DFT results

| compound | system | functional | calculated gap of the thin slab with its surface states (before the step) [eV] | highest occupied level of the slab (before the step, relative to vacuum) [eV] | lowest unoccupied level of the slab (before the step, relative to vacuum) [eV] | calculated gap of the thin slab with its surface states (at the transition state) [eV] | calculated gap of the thin slab with its surface states (with the products adsorbed) [eV] |
|---|---|---|---|---|---|---|---|
| α-cristobalite SiO2(101) with 4.9 single silanols per nm² | etch step (*O)2SiF2 + CH3F(g) → (*O)SiF3 + *OCH3 (CH3F breaking the Si-O back bond; once the site has reacted with 1 HF), 1.63 nm² cell | HSE06-D3(BJ)//r2SCAN+rVV10 | 7.72 | -9.16 | -1.44 | 3.96 | 7.46 |